Calculated properties

r²SCAN+U gives triclinic NiV<sub>2</sub>O<sub>6</sub> a mass-specific isochoric heat capacity at 298 K of 0.629 J/(g K). r²SCAN+rVV10 gives CsAuCl4 [C2/c] a mass-specific isochoric heat capacity at 298 K of 0.298 J/(g K). r2SCAN meta-GGA predicts that CaZnSi<sub>2</sub>N<sub>4</sub> [I-4] has a mass-specific isochoric heat capacity at 298 K of 0.595 J/(g K). r²SCAN+U gives CaMnO<sub>2</sub> [Pmmn] a mass-specific isochoric heat capacity at 298 K of 0.665 J/(g K).